First-principles data

## Mo2 Nb1 Se8 W1 (P-6m2), +0.75% uniaxial strain along [1-100]
rev-vdW-DF2 results
mean atomic volume: 21.0 Å3/atom